DFT results

PBE+U gives VAuNa₄O₅ [Cmcm] a magnetic moment per atom of 0.14 μB per atom.

DFT-r2SCAN predicts that FeRu₂Si [Fm3̄m] has a magnetic moment per atom of 1.02 μB per atom.

WC predicts that CoO [R3m] (remark: doubtful: the cell's symmetry or starting geometry may have kept it from a lower structure) has a magnetic moment per atom of 0.00 μB per atom.

PBE+D3(BJ) predicts that SbVTe₄ [P6₃/mmc] has a magnetic moment per atom of 0.19 μB per atom.

optB88-vdW gives Cu₃Co₂ [R3̄m] (biaxially strained by +1% in the (0001) plane) a magnetic moment per atom of 0.61 μB per atom.

DFT-HSE06 gives FeF₂ [P4₂/mnm] (remark: not the ground state) a magnetic moment per atom of 1.33 μB per atom. In experiments on FeF2 (amorphous), the saturation moment per atom is 1.3 μB (film, approximate; saturated at high field, below 21 K, magnetization).

DFT-PBEsol gives V2MnSi [Fm-3m] (on the lattice of Mo2MnSi) (remark: doubtful) a magnetic moment per atom of 0.22 μB per atom.

PW91 predicts that Ti2CrN3 [C2/m] has a magnetic moment per atom of 0.20 μB per atom.